1. CsRb3H4Po4 in Imm2: DFT (r2SCAN) avg. distance from Cs to its 4 NNs 3.333 Å
2. ordered Cs0.75Rb1.25Te in #6: DFT (r2SCAN) avg. distance from Cs to its 4 NNs 3.827 Å, avg. distance from Rb to its 4 NNs 3.793 Å
3. Cs5K3S2Se2 in Cm: DFT (r2SCAN) avg. distance from Cs to its 4 NNs 3.512 Å, avg. distance from K to its 4 NNs 3.457 Å